First-principles data

- TaNbB3 (space group Amm2), +1% uniaxial strain along [010]: PBEsol density of states within about 0.2 eV of the Fermi level 0.262 states/eV per atom, energy relative to the unstrained cell 1.106 meV/atom, uniaxial stress, positive in tension 4.078 GPa